At the WC level, KNa2VSe4 in I-42m, tetragonal shows a ΔHf of -0.90 eV/atom.

At the rSCAN level, chalcopyrite copper indium disulfide shows a calculated energy band gap of 0.37 eV. In experiments on it, the band gap is 1.5 eV (tetragonal, direct).

According to GGA-PBEsol, ordered Ti2Mo0.5W0.5Al3 in C2/m, monoclinic has an electronic density of states near the Fermi level (within about 0.4 eV) of 0.608 states/eV per atom, a G_Hill of 71.71 GPa, a VRH-averaged elastic modulus E of 184.1 GPa, a Poisson's ratio (Hill) of 0.283, a longitudinal acoustic velocity (polycrystalline average) of 6.452 km s⁻¹ and a transverse elastic wave velocity in the polycrystal of 3.547 km s⁻¹.

According to GGA-PBEsol, TiAu5 in Cmmm has a magnetic moment per atom of 0.09 Bohr magnetons per atom.

According to r2SCAN+D3(BJ), Mg3S2Se in Immm, orthorhombic has a wavenumber of the lowest-lying optical phonon at the Brillouin zone centre (negative if imaginary) of 130.2 1/cm, a mean electronic dielectric constant ε∞ of 5.184 and an orientationally averaged refractive index in the long-wavelength limit of 2.277.

At the GGA-PBEsol level, SrAuZnGa2 in I-4m2 (remark: without LO-TO splitting) shows a top zone-centre optical mode of 202 1/cm.

According to RPA@r2SCAN, Pd3Al2 in I4/mmm, tetragonal has a ΔHf of -0.86 eV/atom.

According to GFN1-xTB (tight binding), ordered Sc0.2Ga0.8N in I4/m, tetragonal has a C44 of 74.04 GPa, a Poisson's ratio (Hill) of 0.193, a longitudinal acoustic velocity (polycrystalline average) of 5.747 km s⁻¹, a transverse elastic wave velocity in the polycrystal of 3.545 km s⁻¹ and an elastic-constant Debye temperature TD of 537.9 K.

According to MACE-MPA-0 (machine-learned potential), MgYZnGe2 in P3m1, trigonal (remark: without LO-TO splitting) has a top zone-centre optical mode of 250 1/cm.

According to MS0, ordered Mg0.75Hg0.25S in P-43m, cubic has a ΔHf of -1.25 eV/atom.

According to AM05, ScGe in P21/m has an electronic density of states near the Fermi level (within about 0.4 eV) of 0.511 states/eV per atom.

According to SCAN, NbPtCu2 in P4/mmm, tetragonal has an atomic volume of 14.1 Å³/atom.

At the r2SCAN meta-GGA level, CuInSiS4 in I-4, tetragonal ((001)-plane biaxial strain: +1%) shows an ε(0) of 9.1.

At the r2SCAN meta-GGA level, RuCuAl in P4/nmm, tetragonal shows a wavenumber of the lowest-lying optical phonon at the Brillouin zone centre (negative if imaginary) of 127.8 1/cm.

According to DFT-LDA, ordered Mg0.5Zn0.5Se0.75Te0.25 in Cm, monoclinic (remark: doubtful: it includes the strain energy of another functional's geometry) has a ΔHf of -0.83 eV/atom.

At the r2SCAN meta-GGA level, Ba8CuAu3 in C2/m, monoclinic shows an electronic density of states near the Fermi level (within about 0.4 eV) of 0.904 states/eV per atom, a frequency of the highest optical mode at Γ in the computed cell of 97.89 1/cm and an alloy formation enthalpy from the I4/mmm parent compounds Ba2Cu and Ba2Au of 0.330 meV atom⁻¹.

According to GGA-PBEsol, ordered Sn0.2Ge0.8 in R3m, rhombohedral (remark: metallic, and in good metals electrons carry most of the heat; the lattice part leaves out scattering by electrons, so may be too high) has a wavenumber of the lowest-lying optical phonon at the Brillouin zone centre (negative if imaginary) of 36.13 1/cm, an average lattice thermal conductivity at room temperature of 19.25 W/(m K), a basal-plane (⊥ c) lattice thermal conductivity at room temperature of 21.34 W/(m K), a lattice contribution to the c-axis thermal conductivity at room temperature of 15.08 W/(m K) and a lattice thermal conductivity (κxx + κyy + κzz)/3 at room temperature with one isotope per element of 20.82 W/(m K).

According to r2SCAN meta-GGA, La3YO in Pm-3m, cubic (pressure: 1 GPa) has a lattice constant a of 5.161 angstrom, a density ρ of 6.300 g/cc, an average distance from each atom to its closest neighbor of 2.794 angstrom, a distance from oxygen to the closest atom in its first coordination shell of 2.581 angstrom, a longest O bond length in the first coordination shell of 2.581 angstrom and a relative change in volume ΔV/V0 of -1.831 %.

According to HSE06 hybrid DFT, Sr2Ag2AsPO8 in Amm2, orthorhombic (+1% axial strain in the [010] direction) has a calculated minimum direct energy gap of 4.233 eV.

At the optB86b-vdW level, ZrTi2S2Se4 in P3m1, trigonal shows an electronic density of states near the Fermi level (within about 0.2 eV) of 0.223 states/eV per atom.

At the HSE06 hybrid DFT level, AuAl in P6/mmm, hexagonal (remark: without LO-TO splitting) shows a top zone-centre optical mode of 314 1/cm.

According to r2SCAN meta-GGA, VMo3N4 in P-6m2, hexagonal (sheared by +1.2% between the [0001] and [1-100] axes) has a bulk resistivity at room temperature of 29.6 μΩ cm.

According to HSE03, In6GaAs3Sb4 in Cm, monoclinic (pressure: 4 GPa) has a calculated minimum direct energy gap of 0.314 eV.

At the r2SCAN+rVV10 level, ordered ZrTaSi0.75Ge0.25 in I4mm, tetragonal shows an electronic density of states near the Fermi level (within about 0.4 eV) of 0.429 states/eV per atom.